[PET-MAD corrected by r2SCAN, by classical dynamics] rock-salt CsH [Fm-3m], element: H, temperature: 600, vacancies: 2: log10 of the H tracer diffusion coefficient (or its upper bound) at 600 K with 2% H vacancies, from MD with a DFT-corrected potential = -5.76 cm²/s, log₁₀ of the 600 K H ionic conductivity σ (H vacancy fraction 2%, may be an upper limit) = -1.03 log₁₀ of S/cm, activation energy of hydrogen self-diffusion with 2% vacancies on the hydrogen sublattice from molecular dynamics with a DFT-corrected interatomic potential = 0.20 eV
[PET-MAD corrected by r2SCAN, by classical dynamics] Cs₃PtH₅ [P4/mbm] (remark: an upper limit): log10 of the H tracer diffusion coefficient (or its upper bound) at 600 K with 2% H vacancies, from MD with a DFT-corrected potential = -7.76 cm²/s, log₁₀ of the 600 K H ionic conductivity σ (H vacancy fraction 2%, may be an upper limit) = -2.94 log₁₀ of S/cm
[PET-MAD corrected by r2SCAN, by classical dynamics] orthorhombic perovskite NaMgH₃, element: H, temperature: 600, vacancies: 2: log10 of the H tracer diffusion coefficient (or its upper bound) at 600 K with 2% H vacancies, from MD with a DFT-corrected potential = -5.97 cm²/s, log₁₀ of the 600 K H ionic conductivity σ (H vacancy fraction 2%, may be an upper limit) = -0.70 log₁₀ of S/cm, activation energy of hydrogen self-diffusion with 2% vacancies on the hydrogen sublattice from molecular dynamics with a DFT-corrected interatomic potential = 0.25 eV
[PET-MAD corrected by r2SCAN, by classical dynamics] inverse perovskite LiSrH₃ [Pm-3m], element: H, temperature: 600, vacancies: 2: log10 of the H tracer diffusion coefficient (or its upper bound) at 600 K with 2% H vacancies, from MD with a DFT-corrected potential = -6.35 cm²/s, log₁₀ of the 600 K H ionic conductivity σ (H vacancy fraction 2%, may be an upper limit) = -0.99 log₁₀ of S/cm, activation energy of hydrogen self-diffusion with 2% vacancies on the hydrogen sublattice from molecular dynamics with a DFT-corrected interatomic potential = 0.36 eV